| formula | symmetry | case | method | computed largest energy gap near the Fermi level [eV] | computed electronic gap between occupied and empty levels [eV] |
|---|---|---|---|---|---|
| orthorhombic Al2As3In4P3 | Pmm2, no. 25 | neutral arsenic on the indium site (As_{In}) (site 3 of 4), 24-atom supercell | r2SCAN+D3(BJ) | 0.443 | 0.443 |